Computed values

the aqueous conversion of [Co(C6H18N4)(H2O)2]²⁺ (octahedral, quartet, ligand bound by 4 amine N) to [Co(C6H18N4)(H2O)]²⁺ (trigonal bipyramidal, quartet, ligand bound by 4 amine N) (balanced by liquid water; ligand, in any protonation state: triethylenetetramine) was studied in ωB97M-V/SMD//B3LYP-D4 with no outer waters (remark: not checked against measurements), where its standard Gibbs energy change at 25 °C equals 4.0 kJ mol⁻¹.
O-site F adjacent to an interstitial H atom in ferroelectric orthorhombic HfO2 (charge -2, at a 3-fold site of O, C1 symmetry, local vibrational mode: the 2nd highest of 3) was studied in r2SCAN, where its wave number within the harmonic approximation equals 1323 cm⁻¹, its harmonic mode frequency ω (96-site supercell, Brillouin zone sampled at one point) equals 1330 cm⁻¹ and its harmonic vibrational frequency of the deuterated defect (H → D) equals 954 cm⁻¹.
O-site N adjacent to an interstitial Li atom in α-quartz O2Si (P3_221, trigonal) (charge +1, spin 1/2, about C1 symmetry, nucleus: O with 2 Si at 1.59 to 1.62 Å, 2.71 Å from the atom with the most spin) was studied in r2SCAN on HSE06 geometries (remark: in a test radical the isotropic part was over 25% off the all-electron value), where its isotropic ¹⁷O hyperfine constant A_iso equals -5.92 MHz and its anisotropic part b of the ¹⁷O hyperfine interaction (A∥ = a_iso + 2b) equals -4.53 MHz.
Mn-doped 2H-WS2 (P63/mmc) with 4.17% of W sites substituted (7.7×10²⁰ cm⁻³) (bulk layered crystal, periodic neutral dopants, undoped r2SCAN+rVV10 lattice, site symmetry mm2, no SOC) was studied in TASK on r2SCAN+rVV10 geometries (remark: not checked against measurements; another form is close in energy, and other methods may prefer it; the valence band edge is ill-defined), where its computed mean energy of the lowest majority-spin impurity band in the gap above the valence band edge equals 0.08 eV, its computed E_min(IB, majority spin) − E_VBM for the lowest in-gap impurity band equals 0.02 eV, its computed majority-spin lowest impurity band in the gap, top above the valence band maximum equals 0.16 eV, its occupation of the lowest majority-spin impurity-derived band between the VBM and CBM equals 100 %, its localisation on the Mn atom of the lowest majority-spin in-gap impurity band equals 13 % and its localisation on the atoms neighbouring Mn of the lowest majority-spin in-gap impurity band equals 14 %.
w-ZnO with 12.5% Y and 6.25% compensating vacancies on the cation sublattice (cell relaxed to zero stress, single Zn39Y6O48 SQS, all units switched together via the layered hexagonal phase) was studied in LDA (remark: the same calculation in r2SCAN+rVV10 missed its lab check; includes an atom's hop to another site; real films switch at far lower fields), where its intrinsic E_c from the steepest slope of the path (forward) equals 16.8 MV/cm and its theoretical intrinsic coercivity from the steepest slope of the polarization-reversal path, backward equals 13.3 MV/cm.
Within r2SCAN, an O atom (bonded to 1 In, 1 Ga and 2 Zn at 1.93 to 2.22 Å) in amorphous In-Ga-Zn-O (In:Ga:Zn = 1:3:2) (melt-quench model no. 6, without defects) (remark: such values missed their lab check; a learned potential made the glass) is found to have a ¹⁷O C_Q of -2.82 MHz and a quadrupolar asymmetry of 0.51.
Within r2SCAN on r2SCAN+rVV10 geometries, a C atom (bonded to 3 H and N; one of 6 alike) of intact adsorbed HfCp(NMe2)3 on bare C54-TiSi2(001) (coverage 0.64 per nm²) (remark: the thin slab distorts; the surface is metastable, as it has a lower form; partly dissociated, with a bond stretched by over 18%; at best metastable, as a reacted form is lower) is found to have a Bader charge on C in the ground state of 0.26 e, an adsorbate's uptake of Bader electrons in response to core ionisation (overstates the charge transfer) of 0.54 and an initial-state ΔBE(C 1s) range across like atoms (max − min) of 0.42 eV.
HfCp(NH)Cl2 adsorbed on Hf/N-terminated HfN(100) was studied in rev-vdW-DF2, where its length of the longest C-C bond within the adsorbed species equals 1.43 Å, its longest intra-adsorbate Hf-Cl bond length equals 2.82 Å and its adsorbate Hf–N bond length equals 2.03 Å.
ClF3/Si(110):H, with each top-layer Si bonded to a single H (associative (non-dissociative) adsorption at 0.80 nm⁻²) was studied in HSE06-D3//r2SCAN+rVV10 (remark: not checked against measurements; at best metastable, as a reacted form is lower in r2SCAN+rVV10), where its adsorption energy (negative if bound) equals -0.21 eV.
A C atom (in C6H14NSi; bonded to 2 H and C, and to Si of the surface; C-C 1.58 Å, C-surface Si 1.88 Å) of reacted SiH3(NiPr2) (split into C6H14NSi (on N and Si), H (on Si) and 2 × H (on N)) on clean β-Si3N4(0001) surface (surface coverage 0.67 nm⁻²) was studied in HSE06 ΔSCF on r2SCAN+rVV10 geometries (remark: not checked against measurements; the surface is metastable, as it has a lower form; other products may be lower), where its C 1s binding energy shift relative to C bonded to 3 H and C in gas-phase SiH3(NiPr2) equals -0.59 eV.
O-site N adjacent to Mg-site Na in MgO (charge 0, spin 1, about C2v symmetry, nucleus: N with 5 Mg at 2.19 to 2.22 Å and 1 Na at 2.24 Å, part of the defect and with the most spin) was studied in HSE06, where its smallest-magnitude principal value of the ¹⁴N hyperfine tensor equals 27.4 MHz, its nitrogen-14 hyperfine interaction tensor eigenvalue with the middle absolute value equals -29.5 MHz, its ¹⁴N hyperfine A-tensor eigenvalue with the largest absolute value equals 30.5 MHz and its core-polarization contribution to the ¹⁴N isotropic hyperfine coupling constant equals -38.5 MHz.
aqueous-phase rupture of the Si–O linkage by H2O, facilitated by H3PO4, in gallium silicate modeled as the cluster SiF3-OGa(OH)2(H2O) (3 additional explicit water molecules, 1 M etchant, associative mechanism) was studied in ωB97M-V/SMD//B3LYP-D4 (remark: this method missed its lab check; includes the metal's uptake of water; the metal may hold too few waters; forms with a further bridge, which can be much lower, were left out), where its Gibbs free energy of the reactant complex relative to the separated reactants at 25 °C equals -21.6 kJ mol⁻¹, its free energy of the Si–O bond-forming transition state TS1 relative to the isolated reactants at 25 °C equals 8.5 kJ mol⁻¹, its ΔG of the first intermediate (adduct) vs. separated reactants at 25 °C equals -2.7 kJ mol⁻¹, its Gibbs free energy of TS2 (2 H transfers) relative to the separated reactants at 25 °C equals 6.1 kJ mol⁻¹, its second-intermediate free energy referenced to the free reactants (adduct, 25 °C) equals -11.1 kJ mol⁻¹ and its Gibbs free energy of the product complex relative to the separated reactants at 25 °C equals -27.4 kJ mol⁻¹.